{"compound": "an extra S atom in amorphous Ti42Si8N50", "system": "in one cell, at the most stable site, with nearby atoms Ti 2.37, Ti 2.48, Ti 2.53, Ti 2.57 Å away", "method": "r²SCAN", "remark": "a most stable site has a host atom moved to another place, and a lower one may have been missed; a learned potential made the glass", "q_Bader(S) [e]": -1.24, "estimated partial volume per S atom [Å^3]": 9.4, "Δr_max over all host atoms (found for N) [Å]": 2.31}
{"compound": "gaseous MoBr(CO)3", "system": "name: bromotricarbonylmolybdenum", "method": "G0W0@ωB97X-D3(BJ)//ωB97X-D3(BJ)", "remark": "not checked against measurements", "binding energy of occupied level 7, counted from the highest, with levels of like energy grouped [eV]": 11.1, "binding energy of occupied level 8, counted from the highest, with levels of like energy grouped [eV]": 11.9, "binding energy of occupied level 9, counted from the highest, with levels of like energy grouped [eV]": 15.1, "binding energy of occupied level 10, counted from the highest, with levels of like energy grouped [eV]": 15.5, "binding energy of occupied level 11, counted from the highest, with levels of like energy grouped [eV]": 15.8, "binding energy of occupied level 12, counted from the highest, with levels of like energy grouped [eV]": 16.2}
{"compound": "Cu", "space_group": "Fm-3m", "system": "ordered alloy with Se substituting for 1 of 16 Cu atoms, Cu15Se, neutral, Im-3m symmetry", "method": "PBEsol", "mean lattice parameter ⟨a⟩ (host-cell basis) [Å]": 3.608}
{"compound": "monoclinic ZrO2", "space_group": "P21/c", "system": "Ca on Zr's site next to a vacancy of O, charge +1, spin 1/2, on the O site with 3 Zr at a mean 2.09 Å, about C1 symmetry, nucleus: Zr with 7 O at 2.05 to 2.25 Å, 2.25 Å from the atom with the most spin", "method": "HSE06", "remark": "this charge is never the stable one", "CQ(⁹¹Zr) [MHz]": -30.5, "quadrupolar asymmetry parameter ηQ": 0.45, "net unpaired spin inside the atomic Voronoi polyhedron [electrons]": -0.014, "s-orbital spin population in the atom's PAW sphere [electrons]": -0.003, "p-orbital spin population in the atom's PAW sphere [electrons]": -0.001, "d-projected spin magnetization within the atom's PAW sphere [electrons]": -0.011}
{"compound": "low-density a-InGaZnO4 model with ρ = 5.53 g·cm⁻³", "system": "O atom (of a hydroxyl; neighbours Ga at 1.88 Å (which has 4 O), Zn at 2.00 Å (3 O); H at 0.983 Å; 0.98 Å from the defect) at two interstitial H from a split H2 (charge 0; as one H on metal and a hydroxyl; the metals nearest to either H are Zn at 1.7 Å, Zn at 1.7 Å, Zn at 2.3 Å, Ga at 2.4 Å and Ga at 2.6 Å)", "method": "HSE06 ΔSCF on r²SCAN geometries", "remark": "a learned potential made the glass", "O 1s binding energy relative to the average for oxygen in the defect-free film [eV]": 1.12}
{"compound": "protonolysis reaction NbI5 + (CH3)2NNH2 → Nb(CH3N(CH3)NH)I4 + HI in the gas phase", "method": "ωB97M-V//ωB97X-D3(BJ)", "κ_Eckart (highest TS, 100 °C)": 1, "κ_Eckart (highest TS, 200 °C)": 1, "κ_Eckart (highest TS, 300 °C)": 1, "κ_Eckart (highest TS, 400 °C)": 1}
{"compound": "rutile GeO2", "space_group": "P4_2/mnm", "system": "Al substituting for Ge adjacent to Si substituting for Ge, most stable geometry for each charge state", "method": "HSE06", "remark": "not checked against measurements", "defect relaxation volume in charge state -1 at EF = E_VBM [Å^3]": -4.8, "relaxation volume at charge -1, Fermi level at the bottom of the conduction band [Å^3]": -13.2, "biaxial strain coefficient of the formation energy ((001) plane, tensile strain positive) in charge state -1, Fermi energy at the valence-band maximum [meV/%]": 68, "dE^f/dε under [100] uniaxial tension, charge state -1, EF = EV [meV/%]": 19}
{"compound": "amorphous Ga-Zn mixed oxide with a molar Ga-to-Zn ratio of 1:5", "system": "O atom (bonded to 1 Ga and 3 Zn; 2.79 Å from the defect) at an O vacancy (charge 0; the missing O was bonded to 4 Zn; nearest metals Zn at 1.5 Å, Zn at 1.7 Å, Zn at 2.4 Å, Zn at 2.9 Å and Zn at 3.0 Å)", "method": "LAK on r²SCAN geometries", "remark": "such values missed their lab check; a learned potential made the glass; includes a lasting rearrangement of the glass", "C_Q (e²qQ/h) of ¹⁷O [MHz]": -1.47}
{"compound": "O vacancy with 2 N in place of 2 O beside it near the interface of monoclinic HfO2(001) on amorphous SiO2", "system": "m-HfO2 side of interface 1, defect-interface separation 0.2 Å", "method": "HSE06", "remark": "one site in one model; a metastable level; the defect moves or rebonds away from this site; includes a wider rearrangement of the stack; this method missed its lab check", "height of the +1/0 charge-state transition level above the valence band maximum of monoclinic HfO2 [eV]": 2.43, "height of the 0/-1 charge-state transition level above the valence band maximum of monoclinic HfO2 [eV]": 5.44, "height of the -1/-2 charge-state transition level above the valence band maximum of monoclinic HfO2 [eV]": 4.12}
{"compound": "α-Ga2O3 (R-3c) doped with Hf on 1.56% of the Ga sites (6.5×10²⁰ cm⁻³)", "system": "neutral dopants on a regular lattice, r2SCAN cell of the dopant-free crystal, SOC off", "method": "LAK on r²SCAN geometries", "remark": "the same calculation in HSE06 missed its lab check", "cc component of the optical mass tensor for undoped host bands rigidly filled to the same electron density [mₑ]": 0.389, "optical mass tensor component normal to c for undoped host bands rigidly filled to the same electron density [mₑ]": 0.371}
{"compound": "zinc-blende BN", "system": "B on the N site, spin state with total moment 1 μB for defect charge +1 and 2 μB for defect charge 0", "method": "r²SCAN", "remark": "the spin is unsure; from an extrapolated curve; such barriers missed their lab check, and real ones can be far lower", "electron capture barrier Eb (classical, CCD, initial charge state q = +1) [eV]": 2.00, "classical barrier for hole capture at charge state 0 (configuration-coordinate diagram) [eV]": 0.02}
{"compound": "Ti(CH3NCH2)(N(CH3)2)Cl2* on Ti5Si3(0001) (Si/Ti termination)", "method": "rev-vdW-DF2", "remark": "the program warned about an electronic state; some starts fell apart, so it may be short-lived", "net charge of the adsorbed species by Bader analysis [e]": -1.10, "ΔWF on adsorption, 1.44 nm² per adsorbate [eV]": 0.04, "highest unscaled harmonic adsorbate frequency ω_max [cm⁻¹]": 3016}
{"compound": "Al-V co-doped m-HfO2 (P21/c), 3.12 cat% Al and 3.12 cat% V", "system": "zero pressure, one Hf30AlVO64 SQS", "method": "HSE06 on r²SCAN+rVV10 geometries", "remark": "not checked against measurements", "relative energy with respect to the ferroelectric Pca2_1 phase [meV per formula unit]": -69.5}
{"compound": "α-cristobalite SiO2(101) at a single-silanol coverage of 4.9 groups/nm²", "system": "etch step (*O)SiF3 + HCl(g) + NH3(g) → *OH + NH3(g) + SiClF3(g) (HCl breaking the last Si-O back bond, with NH3 as the proton's relay; once the site has reacted with 2 HF), in-plane cell area of 1.63 nm²", "method": "r²SCAN+rVV10", "remark": "this method missed its lab check on barriers; a higher saddle may lie on the way; a proton is already shared or passed in the adsorbed state; the saddle covers only a later part of the step", "activation barrier relative to the adsorbed reactants [eV]": 1.56}
{"compound": "zinc-blende GaAs", "space_group": "F-43m", "system": "vanadium (V, which isn't a vacancy) on Ga's site, charge -1, spin 3/2, about C3v symmetry, nucleus: As with 4 Ga at 2.44 to 2.45 Å, 6.31 Å from the atom with the most spin, mean of 3 alike", "method": "r²SCAN on HSE06 geometries", "remark": "rough, as it's sensitive to the k-mesh", "quadrupole coupling constant e²qQ/h of ⁷⁵As [MHz]": -12.6}
{"compound": "the gas-phase protolysis Al(CH3CH(CH3)O)(CH3)I + HI → Al(CH3CH(CH3)O)I2 + CH4", "method": "r²SCAN-D4//ωB97X-D3(BJ)", "remark": "the same calculation in ωB97M-V missed its lab check on activation energies", "ΔH‡ (298 K, singlet path, vs. separated reactants) [kJ mol⁻¹]": 7.8}